{"compound": "CaSeO4", "space_group": "I41/a", "system": "O vacancy, in equilibrium with the phases into which the crystal would decompose", "method": "r²SCAN with HSE06 band edges", "remark": "further charges may be stable", "defect formation energy at mid-gap [eV]": 0.60}
{"compound": "Ga4As3P", "space_group": "P-43m", "system": "As vacancy", "method": "r²SCAN with HSE06 band edges", "unpaired-spin count for q = +3": 0.00, "unpaired-spin count for q = +1": 0.00, "unpaired-spin count for q = -1": 0.00, "unpaired-spin count for q = -2": 1, "unpaired-spin count for q = -3": 0.00}
{"compound": "Ca7NbSi2N9", "space_group": "P21/m", "system": "(010)-oriented surface, half a layer of Ca termination above Ca, half a layer of Ca and 2 N, from the bulk band edges", "method": "HSE06 hybrid DFT", "remark": "The ionisation energy lies outside the usual range, so it may be wrong", "valence band maximum below the vacuum level [eV]": 1.84}
{"compound": "K2PdP2", "space_group": "Cmcm", "system": "(010) surface, ending in K over 2 P", "method": "r²SCAN+rVV10", "remark": "The ionisation energy lies outside the usual range, so it may be wrong", "surface formation energy [J/m²]": 0.39}
{"compound": "mitrofanovite Pt3Te4", "space_group": "R-3m", "method": "r²SCAN+rVV10", "first-neighbor distance r(Pt–Te) [Å]": 2.61}
{"compound": "beryllium phosphinate", "space_group": "P41212", "system": "Al_Be defect", "method": "r²SCAN+rVV10 with HSE06 band edges", "unpaired-spin count for q = +1": 0.00, "unpaired-spin count for q = 0": 1, "unpaired-spin count for q = -1": 0.00}
{"compound": "scheelite lutetium orthoniobate", "system": "(001)-oriented surface, 2 O termination above LuNb, from the bulk band edges", "method": "HSE06 hybrid DFT", "valence band maximum below the vacuum level [eV]": 8.60}
{"compound": "K2Hg3Ge2S8", "space_group": "C2", "system": "(10-1)-oriented surface, 2 S termination above 2 S and Ge", "method": "r²SCAN+rVV10", "surface formation energy [J/m²]": 0.34}
{"compound": "W2MoSe6", "space_group": "P-6m2", "system": "Mo vacancy", "method": "r²SCAN+rVV10 with HSE06 band edges", "(1+/0) CTL above the VBM [eV]": 0.08, "(1+/0) CTL below the CBM [eV]": 1.46, "(0/1-) CTL above the VBM [eV]": 0.39, "(0/1-) CTL below the CBM [eV]": 1.14, "(1-/2-) CTL above the VBM [eV]": 0.88, "(1-/2-) CTL below the CBM [eV]": 0.65}
{"compound": "rutile stannic oxide", "space_group": "P42/mnm", "system": "Pd_Sn defect, Δμ at the growth limit of lowest defect ΔHf", "method": "r²SCAN with HSE06 band edges", "remark": "further charges may be stable", "formation energy (charge +1, Fermi level at VBM) [eV]": 0.41, "formation energy (charge 0, Fermi level at VBM) [eV]": 1.15, "formation energy (charge -1, Fermi level at VBM) [eV]": 4.25}
{"compound": "scandium triiodide", "space_group": "R-3", "system": "Zn_Sc defect, Δμ at the growth limit of lowest defect ΔHf", "method": "r²SCAN+rVV10 with HSE06 band edges", "remark": "further charges may be stable", "formation energy (charge 0, Fermi level at VBM) [eV]": 2.12, "formation energy (charge -1, Fermi level at VBM) [eV]": 2.90}
{"compound": "Mn2GeS4", "space_group": "Pnma", "system": "(121) surface, ending in S over 2 S", "method": "r2SCAN meta-GGA", "local magnetic moment of the topmost Mn atoms [Bohr magnetons]": 4.15}
{"compound": "Ni2.25Fe0.75Ge", "space_group": "Pm-3m", "system": "disordered solid solution", "method": "r2SCAN meta-GGA", "average NN distance d(Ni–Ni) [Å]": 2.53, "average Ni–Fe nearest-neighbor distance [Å]": 2.53, "average Ni–Ge nearest-neighbor distance [Å]": 2.51, "average NN distance d(Fe–Fe) [Å]": 2.50, "average Fe–Ge nearest-neighbor distance [Å]": 2.56}
{"compound": "B1 strontium monotelluride", "system": "I_Te defect, Δμ at the growth limit of lowest defect ΔHf", "method": "r²SCAN+rVV10 with HSE06 band edges", "defect formation energy at mid-gap [eV]": -1.19}
{"compound": "Zn3BeSe4", "space_group": "I-42m", "system": "Dy on Zn's site, site 2a at 0 0 0", "method": "r²SCAN with HSE06 band edges", "remark": "further charges may be stable; 4f levels left out", "(1+/1-) CTL above the VBM [eV]": 2.77, "(1+/1-) CTL below the CBM [eV]": 0.20}
{"compound": "monoclinic MnSb2S4", "space_group": "C2/m", "method": "r²SCAN+rVV10", "formation energy per atom [eV per atom]": -0.54}